Calculated properties

| Crystal | Symmetry | Theory | Result |
|---|---|---|---|
| Mg14HfBi | P-6m2 | r2SCAN meta-GGA | plasma frequency 3.61 eV; rms Fermi velocity 4.66 ×10⁵ m/s; resistivity times mean free path 19.9 ×10⁻¹⁶ Ω m²; lowest plasma frequency 2.94 eV; highest plasma frequency 3.90 eV; resistivity times mean free path along best axis 17.4 ×10⁻¹⁶ Ω m² |
| Sc<sub>3</sub>RhPt<sub>2</sub> | #65 | r2SCAN meta-GGA | plasma frequency 6.20 eV; rms Fermi velocity 6.78 ×10⁵ m/s; resistivity times mean free path 9.02 ×10⁻¹⁶ Ω m²; lowest plasma frequency 6.09 eV; highest plasma frequency 6.30 eV; resistivity times mean free path along best axis 8.86 ×10⁻¹⁶ Ω m² |
| Sc<sub>3</sub>Mg<sub>2</sub>Ni<sub>2</sub> | #65 | r2SCAN meta-GGA | plasma frequency 3.06 eV; rms Fermi velocity 3.50 ×10⁵ m/s; resistivity times mean free path 20.6 ×10⁻¹⁶ Ω m²; lowest plasma frequency 2.27 eV; highest plasma frequency 3.46 eV; resistivity times mean free path along best axis 16.5 ×10⁻¹⁶ Ω m² |
| La<sub>6</sub>RuAu<sub>2</sub>O | #14 | r2SCAN meta-GGA | plasma frequency 1.63 eV; rms Fermi velocity 1.97 ×10⁵ m/s; resistivity times mean free path 39.5 ×10⁻¹⁶ Ω m²; lowest plasma frequency 1.38 eV; highest plasma frequency 1.81 eV; resistivity times mean free path along best axis 33.5 ×10⁻¹⁶ Ω m² |
| Sc3CuSi3 | C2/m | r2SCAN meta-GGA | plasma frequency 2.06 eV; rms Fermi velocity 2.63 ×10⁵ m/s; resistivity times mean free path 34.5 ×10⁻¹⁶ Ω m²; lowest plasma frequency 1.63 eV; highest plasma frequency 2.58 eV; resistivity times mean free path along best axis 21.8 ×10⁻¹⁶ Ω m² |
| YIrBN | P4/nmm | r2SCAN meta-GGA | plasma frequency 3.15 eV; rms Fermi velocity 6.01 ×10⁵ m/s; resistivity times mean free path 31.4 ×10⁻¹⁶ Ω m²; lowest plasma frequency 3.04 eV; highest plasma frequency 3.21 eV; resistivity times mean free path along best axis 28.6 ×10⁻¹⁶ Ω m² |
| SrPt2Zn2 | I4/mmm | r2SCAN meta-GGA | plasma frequency 4.93 eV; rms Fermi velocity 7.44 ×10⁵ m/s; resistivity times mean free path 15.9 ×10⁻¹⁶ Ω m²; lowest plasma frequency 4.88 eV; highest plasma frequency 5.03 eV; resistivity times mean free path along best axis 15.1 ×10⁻¹⁶ Ω m² |
| Y5CuAu4 | P4/mmm | r2SCAN meta-GGA | plasma frequency 4.97 eV; rms Fermi velocity 6.44 ×10⁵ m/s; resistivity times mean free path 13.4 ×10⁻¹⁶ Ω m²; lowest plasma frequency 4.38 eV; highest plasma frequency 5.24 eV; resistivity times mean free path along best axis 11.7 ×10⁻¹⁶ Ω m² |
| LiPaNi4 | F-43m | r2SCAN meta-GGA | plasma frequency 1.37 eV; rms Fermi velocity 2.01 ×10⁵ m/s; resistivity times mean free path 55.6 ×10⁻¹⁶ Ω m² |
| CeAc<sub>2</sub>CuS<sub>5</sub> | #36 | r2SCAN meta-GGA | plasma frequency 0.67 eV; rms Fermi velocity 1.44 ×10⁵ m/s; resistivity times mean free path 339 ×10⁻¹⁶ Ω m²; lowest plasma frequency 0.51 eV; highest plasma frequency 0.74 eV; resistivity times mean free path along best axis 248 ×10⁻¹⁶ Ω m² |
| BaAg<sub>2</sub>U<sub>2</sub>S<sub>7</sub> | #139 | r2SCAN+rVV10 | plasma frequency 0.82 eV; rms Fermi velocity 1.95 ×10⁵ m/s; resistivity times mean free path 168 ×10⁻¹⁶ Ω m²; lowest plasma frequency 0.14 eV; highest plasma frequency 1.00 eV; resistivity times mean free path along best axis 115 ×10⁻¹⁶ Ω m² |
| Sc<sub>7</sub>InS<sub>5</sub> | #63 | r2SCAN meta-GGA | plasma frequency 2.39 eV; rms Fermi velocity 2.62 ×10⁵ m/s; resistivity times mean free path 24.6 ×10⁻¹⁶ Ω m²; lowest plasma frequency 1.93 eV; highest plasma frequency 2.80 eV; resistivity times mean free path along best axis 17.8 ×10⁻¹⁶ Ω m² |